Compound & Case & Functional & Change in SiF height from 0 to 9.45 fs [Å] & Change in SiF height from 0 to 20.08 fs [Å] & Change in SiF height from 0 to 33.8 fs [Å] & Change in SiF height from 0 to 50.38 fs [Å] & Change in SiF height from 0 to 68.99 fs [Å] & Change in SiF height from 0 to 91.88 fs [Å] \\
\hline
H-passivated Si(111) (one H per top-layer Si) after substitution of F for H at 7.8 nm⁻² & recoil ejection of SiF from the surface, kick along the outward normal to the group SiF as a whole, which has 3 Si-Si bonds to the surface and whose Si lies 1.61 Å below the highest atom, 1.15 nm² cell at 0 K, one trajectory after a recoil of 7.607 eV & r²SCAN molecular dynamics & 0.52 & 1.03 & 1.54 & 2.03 & 2.52 & 3.04 \\